DFT results

Within HSE06 hybrid DFT, the hexagonal ZrCr6Ge6(10-11) surface in P6/mmm, no. 191 (d_slab = 3.8 Å) is found to have a work function of 4.64 eV.